Computed values

Formula & Symmetry & System & Method & Remark & Result \\
\hline
hydroxylated hexagonal La$_{2}$O$_{3}$(0001) (10.0 OH/nm²) & - & Cl atom (in Cl3Ti; bonded to Ti, and to La of the surface; accepting 2 H bonds from O; one of 2 alike) of the adsorbed product of the step O-H* + TiCl4 → O-TiCl3* + HCl, coverage 0.83 × 10¹⁴ cm⁻² & r²SCAN+rVV10 & one of several forms of this termination; the surface is metastable, as it has a lower form; the product may have lower forms & r(Cl-Ti) 2.40 Å; Cl(adsorbate)-La(surface) bond distance 3.31 Å; smallest hydrogen–acceptor separation in hydrogen bonds donated to this atom by oxygen 2.46 Å; height h above the top non-H atom of the adsorbate-free slab 1.4 Å \\
m-hafnium dioxide & - & indium–hydrogen complex (In$_{\mathrm{Hf}}$–H$_{\mathrm{i}}$), total magnetization (μB): 1 for q = +1, 0 for q = 0 & DD-r²SCAN & such barriers missed their lab check, and real ones can be far lower & classical electron trapping barrier from configuration-coordinate potential energy curves, defect charge +1 before capture 2.39 eV \\
thermal ALD of HfN on Hf/N-terminated HfN(100) from Hf(N(CH3)2)4, then NH3 & - & doses: 10 Pa for 2 s then 100 Pa for 10 s, with 5 s purges & a mean-field microkinetic model on optB88-vdW//rev-vdW-DF2 (worse than guessing on published processes) & this model missed its lab check; the model lacks some of a nitride's states, so a lack of growth may be false; growth from the precursor alone may be false; the model has no sink for the precursor's carbon, so any that stays limits growth; saturation is unsure, as dense layers rebuild the surface; no growth of HfN; that may be false, as this functional puts deposition too far uphill & net areal density of Hf atoms added per cycle at 100 °C 0.00 atoms/nm²; net areal density of N atoms added per cycle at 100 °C 0.00 atoms/nm² \\
bond-breaking step HCHO* → HCO* + hydrogen adatom on ruthenium (0001) with a preadsorbed C$_{2}$H$_{5}$ density of 5.9 nm⁻² & - & A = 1.02 nm² & harmonic transition-state theory on rev-vdW-DF2 & this method missed its lab check on clean surfaces' barriers; any barrier to entering the layer is left out & log₁₀ of the reaction probability per gas-surface collision at 300 °C, without blocking by the layer 0.0 \\
GaP (space group F-43m) doped with 3.9×10²⁰ cm⁻³ O occupying 1.56% of the P sublattice & - & periodically repeated neutral dopants, lattice constants fixed at the undoped r2SCAN values, no SOC & TASK on r²SCAN geometries & not checked against measurements & supercell magnetic moment per dopant atom 0.90 μB; local magnetization on O -0.01 μB; magnetic moment on the atoms neighboring O 0.28 μB \\
glassy phosphosilicate network of composition Si$_{32}$P$_{4}$O$_{74}$ with 0.125 P atoms per Si & - & reaction Si-O + H2S → Si-SH + H-O of one molecule with one Si-O bond, single reaction site picked for a low TS: breaking bond 1.63 Å, first shell of attacked Si 4 O, first shell of leaving O 2 Si, angle at leaving atom 127° & PBE0-D3(BJ) on r²SCAN+rVV10 geometries & the same calculation in r2SCAN+rVV10 missed its lab check on reaction energies; the glass is a bond-switching model & reaction energy relative to the gas-phase molecule and the pristine glass (negative = exothermic) 0.43 eV \\
gas-phase oxidative addition of CH$_{3}$OH to Ir(Me-amd)(CO) to give IrH(Me-amd)(CH$_{3}$O)(CO) & - & Me-amd: N,N'-dimethylacetamidinate & PBE0-D3(BJ)//ωB97X-D3(BJ) & the same calculation in ωB97M-V missed its lab check on transition metals' reaction enthalpies & molar reaction enthalpy Δ$_{r}$H at T = 298 K -130.4 kJ mol⁻¹ \\
zinc-blende GaP & F-43m & Ta on Ga's site, net spin 2 μB at charge 0 and 1 μB at charge -1 & HISS & the spin is unsure; one charge would lose its carrier to a band; such values missed their lab check & emission linewidth at 0 K for hole capture by the -1 charge state 0.12 eV \\
a-InGaZnO (In:Ga:Zn = 1:3:6) & - & H atom (neighbours Ga at 1.64 Å (which has 4 O), Zn at 1.78 Å (4 O); nearest O at 2.44 and 2.47 Å) at an O vacancy holding one H (charge 0; as H on metal; the missing O was bonded to 1 Ga and 3 Zn; nearest metals Zn at 1.5 Å, Ga at 2.0 Å, Zn at 2.5 Å, Ga at 3.1 Å and Zn at 3.1 Å) & LAK on r²SCAN geometries & not checked against measurements; a learned potential made the glass; this form is never the stable one in HSE06 & ¹H isotropic hyperfine coupling constant 13.8 MHz; principal value of A(¹H) with the smallest magnitude 12.1 MHz; principal ¹H hyperfine coupling constant of intermediate magnitude 12.8 MHz; ¹H HFCC (largest-magnitude principal component) 16.6 MHz \\
β-Si$_{3}$N$_{4}$(0001) surface with 6.0 NH$_{2}$/nm² and 6.0 NH/nm² & - & reaction N-GaEt2* + N2H4 → N-GaEt(NHNH2)* + C2H6 (co-reactant's ligand exchange; following N-H* + GaEt3 → N-GaEt2* + C2H6; the grafted Ga is bonded to one N and one NH2 of the surface), simulation cell of area 1.50 nm² & HSE06-D3(BJ)//r²SCAN+rVV10 with a CCSD(T) cluster correction & not checked against measurements & adsorption energy prior to reaction (negative values indicate binding) -0.55 eV; ΔE$_{rxn}$ (separated reactants → separated products) -0.61 eV; pre-desorption reaction energy E$_{rxn}$ (vs. separated reactants) -0.89 eV; energy required to desorb the gaseous product 0.28 eV \\
β-ZrF4(100) with one added ZrF4 unit & - & reaction Zr* + 4 F* + HCOOH(g) → ZrF3(HCOO)(g) + HF(g) at the added Zr atom (originally bonded to 6 F), 1.54 nm² cell & r²SCAN+rVV10 & this method missed its lab check on which materials etch & overall reaction energy, normalized per atom removed 2.25 eV \\
TiO$_{2}$ in the amorphous state & - & one triplet O2 molecule, lowest-energy interstitial site of one cell, centre 1.81 Å from the nearest pristine host atom, shortest nonbonded contact O···O 2.44 Å & rev-vdW-DF2 on r²SCAN+rVV10 geometries & not checked against measurements; a learned potential made the glass; bonds of the glass change; the search can miss sites where the gas takes an electron or reacts & incorporation energy relative to the isolated gas species (negative if bound) 0.73 eV \\
amorphous Ga-Zn oxide (Ga:Zn = 1:5) & - & O atom (bonded to 1 Ga and 2 Zn at 1.85 to 1.93 Å), defect-free, quenched sample 4 & HSE06 on r²SCAN geometries & such values missed their lab check; a learned potential made the glass & NQCC C_Q for ¹⁷O 4.47 MHz \\
β-gallia & C2/m & germanium–zinc complex (Ge$_{\mathrm{Ga}}$–Zn$_{\mathrm{Ga}}$), charge +1, spin 1/2, on the Ga site with 4 O at a mean 1.84 Å and the Ga site with 4 O at a mean 1.84 Å, about C1 symmetry, nucleus: Ga with 4 O at 1.83 to 1.87 Å, 3.27 Å from the atom with the most spin & hybrid DFT (HSE06) & the isotropic part lacks core polarization & Fermi contact term for ⁶⁹Ga -27.7 MHz; ⁶⁹Ga anisotropic hyperfine parameter b (A∥ = a + 2b) 0.49 MHz \\
ordered Hf$_{0.5}$Zr$_{0.5}$O$_{2}$ & Pc & carbon–yttrium complex (C$_{\mathrm{O}}$–Y$_{\mathrm{Zr}}$), polar orthorhombic phase, Hf and Zr in alternate (001) planes, charge +1, on the O site with 2 Zr at 2.04 to 2.16 Å and 1 Hf at 2.13 Å, atom: Hf with 6 O at 2.01 to 2.27 Å and 1 C at 2.11 Å, 2.1 Å from the defect & r²SCAN ΔSCF & such values missed their lab check, which had only other elements; the frozen core may make Hf's shifts 10 to 20% too large & E$_{B}$(Hf 4f) − E$_{B}$(Hf 4f, perfect crystal) -0.62 eV; Hf 4f initial-state CLS vs. defect-free bulk -0.43 eV; final-state contribution to the Hf 4f core-level shift relative to the perfect crystal -0.19 eV \\
galena (lead sulphide) & - & interstitial ruthenium (Ru$_{\mathrm{i}}$) & hybrid DFT (HSE06) & a lower state may be missing; a charge may not be stable; a further charge may be stable; this method missed its lab check & maximum stable charge state, q$_{max}$ 3 e \\
TiH(CH$_{3}$)Cl$_{2}$ + H$_{2}$ → TiH$_{2}$(CH$_{3}$)Cl + HCl (gas-phase protonolysis) & - & - & collision-limit rate theory on ωB97M-V//ωB97X-D3(BJ) & this method missed its lab check on rates; no saddle was found, and the real rate may be far lower & upper bound on log10(k$_{∞}$/cm³ molecule⁻¹ s⁻¹) at 100 °C -34.2; upper bound on log10(k$_{∞}$/cm³ molecule⁻¹ s⁻¹) at 200 °C -28.6; upper bound on log10(k$_{∞}$/cm³ molecule⁻¹ s⁻¹) at 300 °C -25.0; upper bound on log10(k$_{∞}$/cm³ molecule⁻¹ s⁻¹) at 400 °C -22.4 \\
reaction HF + Al(OH)$_{2}$(AsH$_{2}$)(H$_{2}$O) → AsH$_{3}$ + AlF(OH)$_{2}$(H$_{2}$O) in aqueous solution & - & undissociated species, c = 1 mol/L, pure H2O as implicit solvent only & r²SCAN-D4/SMD//B3LYP-D4 & checked against only a few measurements; the continuum hydrates HF too weakly & Gibbs free energy of reaction at 25 °C -143.4 kJ mol⁻¹ \\
rs-GaN with 12.5 cation% Mg and 4.17 cation% Mo & - & relaxed lattice parameters and positions (zero stress), one Ga$_{40}$Mg$_{6}$Mo$_{2}$N$_{48}$ SQS, no configurational averaging & DFT (LDA) & not checked against measurements & a 4.210 Å \\
clean In$_{0.5}$Ga$_{0.5}$As(110) & - & O atom (bonded to H and C; donating an H bond to O) of intact adsorbed acetylacetone (enol), coverage 0.69 × 10¹⁴ cm⁻² & r²SCAN ΔSCF on r²SCAN+rVV10 geometries & not checked against measurements; the alloy is an ordered stand-in & initial-state part of the O 1s shift (relative to O bonded to H and C in gaseous Hacac) 1.75 eV \\
amorphous SiO$_{2}$ surface with a free OH density of 1.4 nm⁻² & - & one impact of a neutral 25 eV O atom, incident along the normal, aimed at a point 0.1 Å from the highest Si atom, on a line that passes 1.28 Å from O at the top and 1.96 Å from H 0.1 Å above the top, slab at 0 K & DFT (r2SCAN) & not checked against measurements; one trajectory, not a mean; a learned potential made the glass & reaction energy for initial slab + free projectile → relaxed slab + outgoing species at rest 2.73 eV \\
I-covered Rh(100) at a coverage of 13.9 I atoms/nm², starting from the clean surface & - & cell area 1.15 nm² & r²SCAN+rVV10 & a rebuilt layer, which a real surface needn't reach; its electronic state is in doubt; r2SCAN+rVV10's magnetism here may be an artefact & mean QTAIM (Bader) atomic charge of added I bonded to 1 Rh -0.22 e; r(I-Rh), average bond length for added I atoms bonded to 1 Rh 2.632 Å \\
wurtzite gallium(III) nitride & P6$_{3}$mc & indium–lithium complex (In$_{\mathrm{Ga}}$–Li$_{\mathrm{Ga}}$), charge 0, spin 1, about C1 symmetry, nucleus: Ga with 4 N at 1.91 to 1.96 Å, 1.96 Å from the atom with the most spin & hybrid DFT (HSE06) & the isotropic part lacks core polarization & Fermi contact term for ⁶⁹Ga -47.4 MHz; ⁶⁹Ga anisotropic hyperfine parameter b (A∥ = a + 2b) 1.14 MHz \\
hexagonal boron nitride & - & carbon–vacancy complex (C$_{\mathrm{B}}$–Vac$_{\mathrm{N}}$), at the measured lattice, charge +1, spin 1/2, about C2v symmetry, nucleus: C with 2 N at 1.32 Å, part of the defect and with the most spin & DD-PBE0 on HSE06 geometries & - & ¹³C Fermi contact term a 606 MHz; dipolar part of the ¹³C hyperfine interaction, (A∥ − A$_{iso}$)/2 54.6 MHz; net unpaired spin inside the atomic Voronoi polyhedron 0.585 electrons \\